Relaxed structures from a DFT study of the etch step (*Si)2(*SiH)SiH + H(g) → (*Si)2SiH2 + *SiH (H• breaking the Si-Si dimer bond; doped with P; P in place of a subsurface Si, two bonds from the site) on Si(100)-(2×1), with one H on each dimer atom

They can include metastable forms, forms that only their symmetry keeps from distorting, and reference structures, such as a clean host or a free molecule. Many lattices were held, and may come from another functional. Learned potentials proposed many of the starting structures, and made any amorphous part.

A slab (25 H, 1 P and 55 Si atoms), relaxed in r2SCAN+rVV10 with the first 32 atoms held:
81
Lattice="10.8715 0 0 0 10.8715 0 0 0 25" pbc="T T F"
H 0.806 0.806 6.005
H 6.239 0.804 6
H 1.912 1.912 6.005
H 7.35 1.914 6
H 3.524 3.524 6.005
H 8.957 3.522 6
H 4.63 4.63 6.005
H 10.068 4.632 6
H 0.804 6.239 6
H 6.242 6.242 6.005
H 7.348 7.348 6.005
H 1.914 7.35 6
H 3.522 8.957 6
H 8.959 8.959 6.005
H 4.632 10.068 6
H 10.066 10.066 6.005
Si 0 0 6.928
Si 5.436 0 6.928
Si 2.718 2.718 6.928
Si 8.154 2.718 6.928
Si 0 5.436 6.928
Si 5.436 5.436 6.928
Si 2.718 8.154 6.928
Si 8.154 8.154 6.928
Si 4.077 1.359 8.287
Si 9.513 1.359 8.287
Si 1.359 4.077 8.287
Si 6.795 4.077 8.287
Si 4.077 6.795 8.287
Si 9.513 6.795 8.287
Si 1.359 9.513 8.287
Si 6.795 9.513 8.287
Si 8.132 0.021 9.636
Si 5.469 2.701 9.644
Si 10.853 2.74 9.641
Si 8.175 5.396 9.643
Si 2.695 5.473 9.647
Si 0.028 8.125 9.638
Si 5.399 8.173 9.644
Si 2.737 10.855 9.645
Si 1.386 1.39 10.927
Si 4.07 4.074 10.923
Si 6.788 6.786 10.916
Si 9.516 9.509 10.903
Si 6.795 1.355 11.07
Si 9.531 4.088 11.072
Si 1.335 6.776 11.086
Si 4.07 9.508 11.077
Si 0.006 0.013 12.221
P 5.417 5.439 12.212
Si 8.165 8.144 12.236
Si 2.695 2.774 12.292
Si 8.163 2.725 12.44
Si 0.039 5.379 12.504
Si 2.71 8.132 12.46
Si 5.435 10.869 12.459
Si 9.614 1.317 13.724
Si 3.996 1.412 13.699
Si 6.697 4.165 13.665
Si 4.178 6.713 13.716
Si 9.466 6.852 13.701
Si 6.901 9.472 13.694
Si 1.287 9.588 13.717
Si 1.56 4.123 13.835
Si 2.197 0.521 14.925
Si 0.541 2.277 14.897
Si 4.98 3.136 14.927
Si 7.641 5.962 14.886
Si 5.981 7.686 14.877
Si 10.361 8.662 14.921
Si 8.681 10.391 14.917
Si 3.649 5.058 15.341
H 5.612 2.698 16.207
H 4.866 5.564 16.171
H 2.581 0.139 16.316
H 0.143 2.562 16.31
H 7.96 5.496 16.266
H 5.532 8.041 16.251
H 10.732 8.291 16.318
H 8.285 10.741 16.312
H 2.634 5.235 16.418

A slab (25 H, 1 P and 55 Si atoms), relaxed in r2SCAN+rVV10 with the first 32 atoms held:
81
Lattice="10.8715 0 0 0 10.8715 0 0 0 25" pbc="T T F"
H 0.806 0.806 6.005
H 6.239 0.804 6
H 1.912 1.912 6.005
H 7.35 1.914 6
H 3.524 3.524 6.005
H 8.957 3.522 6
H 4.63 4.63 6.005
H 10.068 4.632 6
H 0.804 6.239 6
H 6.242 6.242 6.005
H 7.348 7.348 6.005
H 1.914 7.35 6
H 3.522 8.957 6
H 8.959 8.959 6.005
H 4.632 10.068 6
H 10.066 10.066 6.005
Si 0 0 6.928
Si 5.436 0 6.928
Si 2.718 2.718 6.928
Si 8.154 2.718 6.928
Si 0 5.436 6.928
Si 5.436 5.436 6.928
Si 2.718 8.154 6.928
Si 8.154 8.154 6.928
Si 4.077 1.359 8.287
Si 9.513 1.359 8.287
Si 1.359 4.077 8.287
Si 6.795 4.077 8.287
Si 4.077 6.795 8.287
Si 9.513 6.795 8.287
Si 1.359 9.513 8.287
Si 6.795 9.513 8.287
Si 8.129 0.022 9.638
Si 10.864 2.738 9.637
Si 8.163 5.403 9.644
Si 2.693 5.472 9.645
Si 0.021 8.131 9.64
Si 5.398 8.17 9.641
Si 2.732 10.87 9.641
Si 5.475 2.691 9.652
Si 1.388 1.397 10.95
Si 4.074 4.078 10.92
Si 6.762 6.773 10.937
Si 9.505 9.508 10.913
Si 9.517 4.07 11.043
Si 4.082 9.534 11.044
Si 6.8 1.343 11.087
Si 1.349 6.795 11.08
Si 0.003 0.01 12.23
P 5.411 5.399 12.245
Si 8.142 8.141 12.246
Si 2.773 2.738 12.317
Si 8.158 2.741 12.438
Si 2.734 8.18 12.419
Si 10.85 5.416 12.452
Si 5.414 10.866 12.474
Si 9.584 1.303 13.715
Si 1.409 4.022 13.735
Si 6.652 4.08 13.709
Si 4.15 6.729 13.676
Si 9.441 6.856 13.715
Si 6.862 9.444 13.713
Si 1.302 9.597 13.714
Si 4.101 1.47 13.779
Si 2.253 0.521 14.916
Si 0.519 2.203 14.944
Si 7.628 5.899 14.87
Si 5.959 7.621 14.897
Si 10.367 8.667 14.916
Si 8.661 10.371 14.921
Si 2.574 5.604 15.008
Si 5.051 3.136 15.135
H 1.568 6.715 15.164
H 6.054 2.342 15.95
H 2.575 0.128 16.32
H 0.135 2.567 16.338
H 7.955 5.477 16.264
H 5.499 7.94 16.279
H 10.72 8.304 16.319
H 8.291 10.728 16.321
H 3.009 5.242 16.373

A slab (25 H, 1 P and 55 Si atoms), relaxed in r2SCAN+rVV10 with the first 32 atoms held:
81
Lattice="10.8715 0 0 0 10.8715 0 0 0 25" pbc="T T F"
H 0.806 0.806 6.005
H 6.239 0.804 6
H 1.912 1.912 6.005
H 7.35 1.914 6
H 3.524 3.524 6.005
H 8.957 3.522 6
H 4.63 4.63 6.005
H 10.068 4.632 6
H 0.804 6.239 6
H 6.242 6.242 6.005
H 7.348 7.348 6.005
H 1.914 7.35 6
H 3.522 8.957 6
H 8.959 8.959 6.005
H 4.632 10.068 6
H 10.066 10.066 6.005
Si 0 0 6.928
Si 5.436 0 6.928
Si 2.718 2.718 6.928
Si 8.154 2.718 6.928
Si 0 5.436 6.928
Si 5.436 5.436 6.928
Si 2.718 8.154 6.928
Si 8.154 8.154 6.928
Si 4.077 1.359 8.287
Si 9.513 1.359 8.287
Si 1.359 4.077 8.287
Si 6.795 4.077 8.287
Si 4.077 6.795 8.287
Si 9.513 6.795 8.287
Si 1.359 9.513 8.287
Si 6.795 9.513 8.287
Si 8.131 0.015 9.64
Si 5.469 2.696 9.644
Si 10.857 2.74 9.639
Si 8.175 5.403 9.644
Si 2.696 5.469 9.644
Si 0.015 8.131 9.64
Si 5.403 8.175 9.644
Si 2.74 10.857 9.639
Si 1.377 1.377 10.923
Si 4.069 4.069 10.924
Si 6.802 6.802 10.925
Si 9.495 9.494 10.923
Si 6.788 1.341 11.068
Si 9.53 4.083 11.068
Si 1.341 6.788 11.068
Si 4.083 9.53 11.068
Si 0 -0.001 12.216
P 5.436 5.436 12.189
Si 2.725 2.725 12.287
Si 8.147 8.146 12.288
Si 8.155 2.717 12.422
Si 2.717 8.154 12.423
Si 5.436 0 12.481
Si -0.001 5.436 12.481
Si 6.705 4.167 13.648
Si 4.168 6.704 13.648
Si 9.584 1.288 13.706
Si 1.288 9.584 13.706
Si 4.024 1.424 13.755
Si 1.422 4.024 13.754
Si 9.448 6.846 13.756
Si 6.847 9.449 13.755
Si 2.204 0.501 14.924
Si 0.501 2.204 14.924
Si 4.944 3.287 14.91
Si 3.284 4.944 14.909
Si 7.583 5.927 14.911
Si 5.928 7.587 14.909
Si 10.371 8.667 14.923
Si 8.668 10.371 14.924
H 5.443 5.433 15.413
H 2.556 0.112 16.321
H 0.113 2.556 16.321
H 5.428 2.944 16.276
H 2.943 5.428 16.275
H 7.927 5.443 16.276
H 5.443 7.928 16.275
H 10.76 8.317 16.321
H 8.317 10.759 16.321

A slab (25 H, 1 P and 55 Si atoms), relaxed in r2SCAN+rVV10 with the first 32 atoms held:
81
Lattice="10.8715 0 0 0 10.8715 0 0 0 25" pbc="T T F"
H 0.806 0.806 6.006
H 6.239 0.804 6
H 1.912 1.912 6.006
H 7.35 1.914 6
H 3.524 3.524 6.006
H 8.957 3.522 6
H 4.63 4.63 6.006
H 10.068 4.632 6
H 0.804 6.239 6
H 6.242 6.242 6.006
H 7.348 7.348 6.006
H 1.914 7.35 6
H 3.522 8.957 6
H 8.959 8.959 6.006
H 4.632 10.068 6
H 10.066 10.066 6.006
Si 0 0 6.928
Si 5.436 0 6.928
Si 2.718 2.718 6.928
Si 8.154 2.718 6.928
Si 0 5.436 6.928
Si 5.436 5.436 6.928
Si 2.718 8.154 6.928
Si 8.154 8.154 6.928
Si 4.077 1.359 8.287
Si 9.513 1.359 8.287
Si 1.359 4.077 8.287
Si 6.795 4.077 8.287
Si 4.077 6.795 8.287
Si 9.513 6.795 8.287
Si 1.359 9.513 8.287
Si 6.795 9.513 8.287
Si 2.73 -0.001 9.64
Si 8.132 0.019 9.639
Si 10.866 2.733 9.642
Si 8.163 5.406 9.644
Si 2.698 5.468 9.648
Si 0.021 8.13 9.638
Si 5.403 8.169 9.639
Si 5.477 2.69 9.652
Si 4.084 4.08 10.926
Si 6.762 6.772 10.937
Si 9.509 9.505 10.915
Si 1.395 1.397 10.957
Si 9.512 4.067 11.045
Si 4.08 9.53 11.037
Si 6.802 1.34 11.087
Si 1.347 6.792 11.076
Si 0.011 0.004 12.232
Si 8.142 8.139 12.246
Si 2.79 2.735 12.326
P 5.431 5.386 12.252
Si 8.161 2.734 12.445
Si 2.731 8.176 12.416
Si 10.847 5.417 12.451
Si 5.412 10.857 12.464
Si 4.165 6.727 13.649
Si 9.587 1.294 13.716
Si 1.405 4.015 13.723
Si 9.435 6.851 13.72
Si 6.866 9.449 13.715
Si 1.306 9.59 13.72
Si 4.115 1.454 13.787
Si 6.669 4.039 13.757
Si 2.261 0.514 14.926
Si 0.522 2.195 14.94
Si 7.624 5.892 14.887
Si 5.959 7.623 14.89
Si 10.363 8.664 14.918
Si 8.659 10.375 14.93
Si 2.658 5.528 15.001
Si 5.688 2.496 15.202
H 1.718 6.615 15.422
H 4.788 3.386 16.021
H 3.27 4.971 16.23
H 2.575 0.118 16.331
H 0.144 2.563 16.336
H 7.963 5.505 16.288
H 5.484 7.939 16.268
H 10.727 8.292 16.316
H 8.296 10.725 16.331

A slab (25 H, 1 P and 55 Si atoms), relaxed in r2SCAN+rVV10 with the first 32 atoms held:
81
Lattice="10.8715 0 0 0 10.8715 0 0 0 25" pbc="T T F"
H 0.806 0.806 6.005
H 6.239 0.804 6
H 1.912 1.912 6.005
H 7.35 1.914 6
H 3.524 3.524 6.005
H 8.957 3.522 6
H 4.63 4.63 6.005
H 10.068 4.632 6
H 0.804 6.239 6
H 6.242 6.242 6.005
H 7.348 7.348 6.005
H 1.914 7.35 6
H 3.522 8.957 6
H 8.959 8.959 6.005
H 4.632 10.068 6
H 10.066 10.066 6.005
Si 0 0 6.928
Si 5.436 0 6.928
Si 2.718 2.718 6.928
Si 8.154 2.718 6.928
Si 0 5.436 6.928
Si 5.436 5.436 6.928
Si 2.718 8.154 6.928
Si 8.154 8.154 6.928
Si 4.077 1.359 8.287
Si 9.513 1.359 8.287
Si 1.359 4.077 8.287
Si 6.795 4.077 8.287
Si 4.077 6.795 8.287
Si 9.513 6.795 8.287
Si 1.359 9.513 8.287
Si 6.795 9.513 8.287
Si 8.133 0.019 9.638
Si 5.472 2.693 9.644
Si 10.869 2.733 9.641
Si 8.165 5.401 9.642
Si 0.024 8.127 9.639
Si 5.403 8.163 9.644
Si 2.735 10.869 9.639
Si 2.692 5.474 9.651
Si 4.078 4.074 10.919
Si 6.768 6.763 10.944
Si 9.509 9.504 10.91
Si 1.397 1.395 10.958
Si 9.533 4.083 11.041
Si 4.069 9.517 11.041
Si 6.796 1.347 11.075
Si 1.345 6.798 11.089
Si 0.01 0.002 12.228
Si 8.144 8.141 12.245
Si 2.744 2.781 12.325
P 5.389 5.409 12.251
Si 8.183 2.727 12.414
Si 2.747 8.155 12.437
Si 5.422 10.847 12.447
Si 0.001 5.405 12.472
Si 9.601 1.301 13.714
Si 4.027 1.4 13.727
Si 6.735 4.147 13.664
Si 4.065 6.645 13.72
Si 9.45 6.857 13.708
Si 6.86 9.439 13.714
Si 1.305 9.58 13.71
Si 1.484 4.115 13.788
Si 2.203 0.516 14.936
Si 0.526 2.258 14.911
Si 7.624 5.955 14.89
Si 5.898 7.625 14.864
Si 10.377 8.655 14.916
Si 8.673 10.363 14.913
Si 5.574 2.606 15.011
H 6.676 1.637 15.319
Si 2.952 5.244 15.259
H 1.994 6.39 15.572
H 2.571 0.13 16.33
H 0.13 2.567 16.318
H 5.082 3.159 16.292
H 7.94 5.488 16.27
H 5.491 7.959 16.259
H 10.734 8.287 16.316
H 8.308 10.716 16.315

A slab (25 H, 1 P and 55 Si atoms), relaxed in r2SCAN+rVV10 with the first 32 atoms held:
81
Lattice="10.8715 0 0 0 10.8715 0 0 0 25" pbc="T T F"
H 0.806 0.806 6.005
H 6.239 0.804 6
H 1.912 1.912 6.005
H 7.35 1.914 6
H 3.524 3.524 6.005
H 8.957 3.522 6
H 4.63 4.63 6.005
H 10.068 4.632 6
H 0.804 6.239 6
H 6.242 6.242 6.005
H 7.348 7.348 6.005
H 1.914 7.35 6
H 3.522 8.957 6
H 8.959 8.959 6.005
H 4.632 10.068 6
H 10.066 10.066 6.005
Si 0 0 6.928
Si 5.436 0 6.928
Si 2.718 2.718 6.928
Si 8.154 2.718 6.928
Si 0 5.436 6.928
Si 5.436 5.436 6.928
Si 2.718 8.154 6.928
Si 8.154 8.154 6.928
Si 4.077 1.359 8.287
Si 9.513 1.359 8.287
Si 1.359 4.077 8.287
Si 6.795 4.077 8.287
Si 4.077 6.795 8.287
Si 9.513 6.795 8.287
Si 1.359 9.513 8.287
Si 6.795 9.513 8.287
Si 8.129 0.022 9.638
Si 10.864 2.738 9.637
Si 8.163 5.403 9.644
Si 2.694 5.472 9.646
Si 0.021 8.13 9.639
Si 5.398 8.169 9.64
Si 2.732 10.87 9.641
Si 5.474 2.692 9.652
Si 1.388 1.398 10.95
Si 4.075 4.078 10.922
Si 6.761 6.772 10.938
Si 9.505 9.507 10.912
Si 9.516 4.07 11.044
Si 4.081 9.532 11.043
Si 6.799 1.342 11.087
Si 1.348 6.794 11.08
Si 0.004 0.009 12.228
P 5.412 5.397 12.247
Si 8.143 8.139 12.244
Si 2.774 2.738 12.318
Si 8.158 2.74 12.438
Si 2.734 8.178 12.42
Si 10.851 5.415 12.454
Si 5.414 10.863 12.472
Si 9.586 1.303 13.712
Si 1.412 4.024 13.738
Si 6.652 4.076 13.713
Si 4.149 6.726 13.678
Si 9.441 6.855 13.715
Si 6.863 9.443 13.71
Si 1.303 9.596 13.713
Si 4.1 1.466 13.778
Si 2.253 0.519 14.916
Si 0.52 2.202 14.942
Si 7.627 5.898 14.872
Si 5.958 7.622 14.896
Si 10.366 8.667 14.915
Si 8.66 10.372 14.918
Si 2.575 5.606 15.013
Si 5.022 3.156 15.119
H 1.568 6.721 15.15
H 5.996 2.389 15.988
H 2.574 0.125 16.319
H 0.135 2.564 16.337
H 7.956 5.479 16.265
H 5.497 7.944 16.277
H 10.719 8.307 16.318
H 8.285 10.735 16.315
H 2.992 5.263 16.39
